Computed values

[r²SCAN+D3(BJ)] CdI2-type SiS2 [P-3m1], sheet, 1 layer: EA = 4.96 eV
[PBEsol] Ni4Co2Zr, slab model of the (101) surface, about 11 Å thick (on the ordered crystal's own axes), with Au for the outermost Ni: mean density of states in a window of roughly ±0.2 eV centred on EF = 0.955 states/eV per atom, spin polarisation of the electronic states near the Fermi level = -43.53 %, largest atomic spin magnetic moment = 1.576 μ_B
[r²SCAN] In3CuCa3Si2 [P-62m, No. 189], (10-10) surface, 12.5 Å film: surface energy γ = 0.90 J m-2
[AM05] GaIn7As7Sb [Cm, No. 8], Zn atom occupying an In lattice site (Zn_{In}) (site 1 of 5), 1 in 14 (remark: doubtful: it includes the strain energy of another functional's geometry): substitutional energy = 0.67 eV
[HSE06] Al5Pt4Rh [P4/m, No. 83], neutral Al vacancy defect (Vac_{Al}) (14-fold site), 30-atom cell, from the pure elements (remark: doubtful: it includes the strain energy of another functional's geometry): formation enthalpy = 1.98 eV
[r²SCAN] AlCu6Mg [P-6m2, No. 187], neutral Mg-on-Cu antisite (Mg_{Cu}) (site 2 of 2), 24-atom cell, from the pure elements: formation enthalpy = 0.55 eV
[HSE06] GaCoGe [F-43m, No. 216], (110) surface, 7.9 Å film (remark: doubtful: it includes the strain energy of another functional's geometry): surface energy γ = 1.35 J m-2
[PBEsol] K2HfZrO6 [Cm]: E_f = -2.58 eV/atom